Computed values

With PBEsol, we obtain for randomly placed Rh vacancies in rhodium aluminide (RhAl) in Pm-3m, No. 221 (11.8 defects per 100 lattice sites, i.e. 24% of the Rh sublattice) a shortest Rh–Rh distance of 2.86 Å, a shortest Rh–Al distance of 2.44 Å and a shortest Al–Al distance of 2.66 Å. With PBEsol, we obtain for amorphous solid Rh35Al65 (quenched from the melt) (remark: a learned potential made the glass) a shortest Rh–Rh distance of 2.69 Å, a minimum Rh–Al interatomic distance of 2.33 Å and a shortest Al–Al distance of 2.50 Å. With PBEsol, we obtain for antisite disorder in rhodium monosilicide (RhSi) in P2_13, No. 198 (long-range atomic order 0.75, ordered limit 1, random limit 0) (remark: the lattice partly rebuilt itself on relaxing; not fully relaxed) a shortest Rh–Rh distance of 2.57 Å, a shortest Rh–Si distance of 2.23 Å and a shortest Si–Si distance of 2.37 Å.